r²SCAN gives orthorhombic Al3 Cu1 Ge2 Sc2 Y1 in Amm2 an Al 3p orbital occupancy per atom of 2.3, an occupied Al 3p band centre relative to EF of -3.69 eV, a Ge 4s orbital occupancy per atom of 1.3, an occupied Ge 4s band centre relative to EF of -9.21 eV, a Ge 4p orbital occupancy per atom of 3.1 and an occupied Ge 4p band centre relative to EF of -3.20 eV.

r²SCAN predicts that hexagonal Cl3 Nd1 O12 in P63/m has a Nd 5d orbital occupancy per atom of 1.1, a barycentre of the filled part of the Nd 5d band referenced to the valence band edge Ev of -5.22 eV, a Cl 3p orbital occupancy per atom of 1.4, a barycentre of the filled part of the Cl 3p band referenced to the valence band edge Ev of -7.34 eV, an O 2p orbital occupancy per atom of 4.7 and a barycentre of the filled part of the O 2p band referenced to the valence band edge Ev of -2.74 eV.

r²SCAN gives tetragonal Al9 Pd2 Y1 in I41/amd an Y 4d orbital occupancy per atom of 2.1, an occupied Y 4d band centre relative to EF of -2.56 eV, a Pd 4d orbital occupancy per atom of 9.3, an occupied Pd 4d band centre relative to EF of -4.83 eV, an Al 3p orbital occupancy per atom of 2.2 and an occupied Al 3p band centre relative to EF of -4.41 eV.

r²SCAN gives monoclinic Co1 H8 Li2 Pa1 in P2/m a Pa 6d orbital occupancy per atom of 2.6, an occupied Pa 6d band centre relative to EF of -5.15 eV, a Pa 5f orbital occupancy per atom of 1.9, an occupied Pa 5f band centre relative to EF of -1.39 eV, a Co 3d orbital occupancy per atom of 7.9 and an occupied Co 3d band centre relative to EF of -3.18 eV.